compound, symmetry, method, formation energy [eV/atom]
Br6Cs2KP, P21/c, r²SCAN+rVV10, -1.34